DFT results

| Formula | Symmetry | System | Theory | Remark | Surface energy γ [J/m^2] |
|---|---|---|---|---|---|
| V2Fe4ZnSi (111) | P4/mmm | - | r2SCAN | - | 2.5 |
| bismuth antimonide (021) | Pmma | - | r²SCAN+D4 | - | 0.3 |
| Cs2SnGeCl6 | Fm-3m | (211) surface | r2SCAN | - | 0.1 |
| D03 Fe3Ga (331) | - | - | r2SCAN | - | 2.0 |
| Fe4CoB3 | I4/mcm | (310) surface | PBEsol | - | 3.3 |
| NbMoMnB2 (212) | P4/mbm | - | r2SCAN | - | 3.1 |
| Cu3Au-type VPt3 (211) | - | - | LDA | - | 2.5 |
| W3MnCo4B4 (11-2) | Pm | - | r2SCAN | - | 3.1 |
| Mg2NiRh5Si2 (310) | P4/mbm | - | PBEsol | - | 1.9 |
| MnPdZn (001) | P4/mmm | - | r2SCAN | - | 1.4 |
| SiCN2 (111) | Pmn21 | - | r2SCAN | may be polar | 1.0 |
| InGe2Sb (001) | I-42d | - | r²SCAN+rVV10 | - | 0.7 |
| Cs3(TeO3)I | P3 | (0001) surface | r2SCAN | - | 0.1 |
| PdTl (100) | P213 | - | r2SCAN | - | 0.6 |
| Y4RuCd (331) | F-43m | - | r2SCAN | - | 1.1 |
| MgReO3 (1-10) | P-1 | - | r2SCAN | - | 1.4 |